r2SCAN + Kubo-Greenwood on PBEsol geometries predicts that randomly distributed substitutional Ti on Al sites in Al [No. 225] (12.0 per 100 lattice sites, atoms at rest, averaged over directions) has a ρ_res of 67.8 micro-ohm cm and a residual resistivity per unit defect concentration of 5.6 μΩ cm per % of sites.

r2SCAN + Kubo-Greenwood on PBEsol geometries predicts that randomly placed Pt atoms on Ru sites in RuAl [Pm-3m] (11.8 per 100 lattice sites, or 24% of the Ru sites, atoms at rest, averaged over directions) has a ρ_res of 13.6 micro-ohm cm and a residual resistivity per unit defect concentration of 1.2 μΩ cm per % of sites.